formula, space group, method, result
K2La2PaS6, C2/m, r2SCAN+rVV10, effective valence band density of states (300 K) 8.2e+20 cm⁻³; separation of the two highest valence bands in the VBM spin channel 2.24 eV; ΔE to VB top of opposite spin 2.29 eV
RuRh6Ga, P4/mmm, r²SCAN, ⟨ε2^inter⟩ (800–2500 nm) 94
Ca2Pt4AlGe3, P-4m2, r²SCAN, electric field gradient Vzz at Ca 1.15 ×10²¹ V/m²; calcium electric field gradient (EFG) asymmetry parameter 0.56; unsigned quadrupole coupling constant (QCC) of Ca 1.14 MHz; highest ν_NQR(Ca) 0.235 MHz; electric field gradient Vzz at Al -1.43 ×10²¹ V/m²; aluminum electric field gradient (EFG) asymmetry parameter 0.00
Mg2Au8Sb, C2/m, r²SCAN, formation energy per atom -0.23 eV per atom
orthorhombic SiP, Cmc21, r2SCAN+rVV10, 11 component of the elastic stiffness tensor in Voigt notation 171 GPa; 12 component of the elastic stiffness tensor in Voigt notation 24.6 GPa; 13 component of the elastic stiffness tensor in Voigt notation 9.7 GPa; 22 component of the elastic stiffness tensor in Voigt notation 130 GPa; 23 component of the elastic stiffness tensor in Voigt notation 15.0 GPa; 33 component of the elastic stiffness tensor in Voigt notation 26.2 GPa
Hf2Ni2Pd2InAl, P-4m2, r²SCAN, Re(ε) at 633 nm 1.9; imaginary permittivity ε″ at 633 nm 11
Zr2BiAs, R3m, r²SCAN, cell volume per atom 23.1 Å³ per atom
AuHfN, R-3m, r²SCAN, reflectance (λ = 450 nm) 40 %; reflectance (λ = 550 nm) 58 %; reflectance (λ = 633 nm) 53 %; reflectance (λ = 650 nm) 51 %
MgInCr4Se8, F-43m, r²SCAN, modulus of rigidity (G) 23.8 GPa; Young's modulus 63.7 GPa; negative ratio of transverse to axial strain 0.34; volumetric mass density 5.13 g/cm³; bulk modulus B 65.6 GPa; AU 1.3
Ba5PbS6, C2/m, r2SCAN+rVV10, effective mass of electrons 0.47 m0
LaCu3Ga2, Cmmm, r²SCAN, σ_abs/V for a small spherical nanoparticle in water at λ = 400–700 nm 19 μm²/μm³; σ_abs/V for a small spherical nanoparticle in water at λ = 700–1350 nm 5.5 μm²/μm³
YMn2CP, Cmcm, r²SCAN, σ_abs/V for a small spherical nanoparticle in water at λ = 400–700 nm 15 μm²/μm³; σ_abs/V for a small spherical nanoparticle in water at λ = 700–1350 nm 4.9 μm²/μm³